{"formula": "Mg₂SiS₄", "sg": "No. 121", "xc": "r2SCAN", "ρ [g/cc]": 2.08, "atomization energy per atom [eV/atom]": 4.12}
{"formula": "PbSnO3", "sg": "Fd-3m", "xc": "r2SCAN", "ρ [g/cc]": 8.29, "signed distance to the hull of all other phases (positive above) [meV atom⁻¹]": 179, "atomization energy per atom [eV/atom]": 4.38, "DOS at the Fermi level [per eV per atom]": 0.34, "experimental value": "PbSnO3 (phase not stated): density 8.1 g/cm³"}
{"formula": "thallium manganese chloride", "sg": "No. 62", "xc": "r2SCAN+U+rVV10", "ρ [g/cc]": 4.93, "signed distance to the hull of all other phases (positive above) [meV atom⁻¹]": -23, "experimental value": "TlMnCl3 (phase not stated): density 4.74 g/cm³ (297 K, immersion in n-dodecane)"}
{"formula": "SrAl₂P₂", "sg": "No. 194", "xc": "r2SCAN", "ρ [g/cc]": 2.96, "signed distance to the hull of all other phases (positive above) [meV atom⁻¹]": 52, "atomization energy per atom [eV/atom]": 4.01}
{"formula": "HgAl2O4", "sg": "C2/m", "xc": "r2SCAN", "ρ [g/cc]": 6.95, "signed distance to the hull of all other phases (positive above) [meV atom⁻¹]": -6, "atomization energy per atom [eV/atom]": 5.20}
{"formula": "NaGaO2", "sg": "Fd-3m", "xc": "r2SCAN", "ρ [g/cc]": 5.18, "signed distance to the hull of all other phases (positive above) [meV atom⁻¹]": 58, "atomization energy per atom [eV/atom]": 4.40, "experimental value": "NaGaO2 (β-NaFeO2 type, Pna21): density 3.91 g/cm³"}
{"formula": "BaOsCl₆", "sg": "No. 2", "xc": "r2SCAN+rVV10", "ρ [g/cc]": 4.27, "signed distance to the hull of all other phases (positive above) [meV atom⁻¹]": 43, "atomization energy per atom [eV/atom]": 3.85}
{"formula": "Sr2CoTi2O7", "sg": "Cmcm", "xc": "r2SCAN+U", "ρ [g/cc]": 4.65}
{"formula": "NaMnF₄", "sg": "No. 15", "xc": "r2SCAN+U+rVV10", "ρ [g/cc]": 3.57, "signed distance to the hull of all other phases (positive above) [meV atom⁻¹]": 20}
{"formula": "YSBr", "sg": "No. 59", "xc": "r2SCAN+D4", "ρ [g/cc]": 3.74, "signed distance to the hull of all other phases (positive above) [meV atom⁻¹]": -14, "experimental value": "density 3.79 g/cm³ (FeOCl type, X-ray density)"}
{"formula": "TiCr₂Si₆", "sg": "No. 21", "xc": "PBE", "ρ [g/cc]": 4.67, "signed distance to the hull of all other phases (positive above) [meV atom⁻¹]": 54, "atomization energy per atom [eV/atom]": 4.92, "DOS at the Fermi level [per eV per atom]": 0.60}
{"formula": "SrCa(CO₃)₂", "sg": "No. 14", "xc": "r2SCAN", "ρ [g/cc]": 3.09, "signed distance to the hull of all other phases (positive above) [meV atom⁻¹]": 32, "atomization energy per atom [eV/atom]": 6.03}
{"formula": "Fe₂BTe₄O₁₂", "sg": "No. 24", "xc": "r2SCAN+U", "ρ [g/cc]": 4.62}
{"formula": "FeNbTe₂", "sg": "No. 53", "xc": "r2SCAN+rVV10", "ρ [g/cc]": 7.11, "signed distance to the hull of all other phases (positive above) [meV atom⁻¹]": 63, "atomization energy per atom [eV/atom]": 4.52, "DOS at the Fermi level [per eV per atom]": 0.37}
{"formula": "NaGaSi2O6", "sg": "C2/c", "xc": "PBE", "ρ [g/cc]": 3.73, "signed distance to the hull of all other phases (positive above) [meV atom⁻¹]": 20, "atomization energy per atom [eV/atom]": 5.58}
{"formula": "KScF4", "sg": "P4/mmm", "xc": "r2SCAN", "ρ [g/cc]": 2.49}